{"compound": "OsAl", "space_group": "Pm-3m", "system": "Na on Os's site", "method": "RPBE on r²SCAN geometries", "remark": "not checked against measurements", "solution energy of Na relative to bulk Na and bulk Os [eV]": 2.29}